DFT results

## C on O's site with added F near the interface of amorphous HfO2 on amorphous InGaZnO4, 0.9 Å into the amorphous InGaZnO4 from interface 1
HISS results
remark: one site in one model; one charge is only metastable; the glass itself may hold the carrier; includes a wider rearrangement of the stack; an unsure charge correction; the same calculation in HSE06 missed its lab check
(+5/+3) charge transition level above the VBM of amorphous InGaZnO₄: 3.77 eV
(+3/+1) charge transition level above the VBM of amorphous InGaZnO₄: 4.20 eV

## a Ga vacancy near the interface of amorphous SiO2 on amorphous InGaZnO4, 2.6 Å into the amorphous InGaZnO4 from interface 1
HISS results
remark: one site in one model; includes a wider rearrangement of the stack; the same calculation in HSE06 missed its lab check
(-1/-3) charge transition level above the VBM of amorphous InGaZnO₄: 2.16 eV

## Cu on Ga's site near the interface of amorphous Al2O3 on amorphous InGaZnO4, 0.5 Å into the amorphous InGaZnO4 from interface 2, at a site bonded to 5 O
r²SCAN results
remark: one site in one model; the glass itself may hold the carrier
(0/-1) charge transition level above the VBM of amorphous InGaZnO₄: 1.03 eV